{"formula": "LaNiGe2", "sg": "Cmcm", "xc": "DFT-r2SCAN", "average interband dielectric loss factor ε″ over the 800–2500 nm band": 23}
{"formula": "CsMn(SeO4)2", "sg": "C2/m", "xc": "DFT-r2SCAN", "energy above the ground-state hull [meV atom⁻¹]": 30, "E_coh [eV/atom]": 3.87, "D_calc [g/cm^3]": 3.83}
{"formula": "Nb2RhPt6", "sg": "No. 12", "xc": "DFT-r2SCAN", "Nb–Pt nearest-neighbor distance [angstrom]": 2.67, "shortest Pt–Pt distance [angstrom]": 2.67, "Nb–Rh nearest-neighbor distance [angstrom]": 2.73}
{"formula": "MgIn4Bi2", "sg": "No. 65", "xc": "r2SCAN+rVV10", "bulk modulus K [GPa]": 38}
{"formula": "La5InAl2", "sg": "No. 140", "xc": "DFT-r2SCAN", "g(E_F) [per eV per atom]": 0.79}
{"formula": "ordered Mg0.75Cd0.25O", "sg": "No. 65", "xc": "GW (G0W0 from r2SCAN)", "calculated bandgap energy [eV]": 4.86}
{"formula": "Rb4P2O7", "sg": "P63/mmc", "xc": "DFT-HSE06", "calculated minimum vertical gap between the valence and conduction bands [eV]": 5.35, "calculated E_gap with SO coupling [eV]": 5.35}
{"formula": "RbSnF3", "sg": "No. 59", "xc": "r2SCAN+rVV10 shifted to the HSE06 gap", "a-axis refractive index at 589 nm": 1.71, "refractive index for 589 nm light polarised parallel to the b-axis": 1.72, "n (E ∥ c, λ = 589 nm)": 1.61}